Computed values

Compound & Case & Functional & Remark & Binding energy of the reactant to the surface (negative if bound) [eV] & Overall reaction energy ΔE (isolated reactants → isolated products) [eV] & ΔE$_{rxn}$ (separated reactants → separated products, best site found) [eV] & net energy change for adsorption plus surface reaction, starting from separated reactants and excluding product desorption [eV] & E$_{des}$ of the gas-phase product [eV] \\
\hline
α-cristobalite SiO$_2$(101) with a single-silanol surface concentration of 4.9 × 10¹⁴ cm⁻² & reaction O-Ge(OMe)3* + Te(SiMe3)2 → O-Ge(OMe)2(Te(SiMe3))* + SiMe3(OMe) (ligand swap with a co-reactant; following O-H* + Ge(OMe)4 → O-Ge(OMe)3* + MeOH; the grafted Ge is bonded to one O of the surface), 1.63 nm² cell & r2SCAN+rVV10 & not checked against measurements & -0.82 & -1.15 & -1.23 & -1.67 & 0.52 \\